Simulation summary

monoclinic hafnium(IV) oxide, aluminum–nitrogen complex (Al_Hf–N_O), charge +1, spin 1/2, on the O site with 3 Hf at a mean 2.08 Å, about C1 symmetry, nucleus: Hf with 7 O at 2.03 to 2.27 Å, 4.38 Å from the atom with the most spin by r²SCAN on HSE06 geometries (remark: this charge is never the stable one; the isotropic part lacks core polarization) → Hf-177 isotropic HFCC 4.40 MHz, ¹⁷⁷Hf anisotropic hyperfine parameter b (A∥ = a + 2b) 0.42 MHz